| compound | symmetry | system | functional | remark | isotropic ¹¹⁹Sn hyperfine coupling constant A_iso [MHz] | anisotropic ¹¹⁹Sn hyperfine coupling constant b (A∥ = a + 2b) [MHz] |
|---|---|---|---|---|---|---|
| rutile SnO2 | No. 136 | Cd_Sn defect, charge -1, spin 1/2, about C2h symmetry, nucleus: Sn with 6 O at 2.06 to 2.07 Å, 4.21 Å from the atom with the most spin, mean of 4 alike | DD-PBE0 on HSE06 geometries | the isotropic part lacks core polarization | 17.5 | 0.21 |